Calculated properties

Task: estimate the r2SCAN+U+rVV10 result for the thallium manganese bromide TlMn3Br8 (R-3m).
Answer: thallium electric field gradient (Vzz) 4.64 ×10²¹ V/m², Tl-site field-gradient asymmetry parameter 0.00, manganese electric field gradient (Vzz) -1.13 ×10²¹ V/m², Mn-site field-gradient asymmetry parameter 0.75, unsigned quadrupole coupling constant (QCC) of Mn 9.02 MHz and highest-frequency Mn NQR line 2.48 MHz

Q: What does r2SCAN give for YCu4Au8 (I4/mmm)?
A: The yttrium electric field gradient (Vzz) is 1.36 ×10²¹ V/m², the Y-site field-gradient asymmetry parameter is 0.00, the copper electric field gradient (Vzz) is 2.39 ×10²¹ V/m², the Cu-site field-gradient asymmetry parameter is 0.69, the unsigned quadrupole coupling constant (QCC) of Cu is 12.7 MHz and the highest-frequency Cu NQR line is 6.84 MHz.